| crystal | functional | remark | log10 of the doping limit per cm³ |
|---|---|---|---|
| Na-doped SnS (10^18.4 cm⁻³) grown at 300 °C with an anion share of 1 | VASP (PBEsol with hybrid band edges) | in holes, at the solubility limit | 19.70 |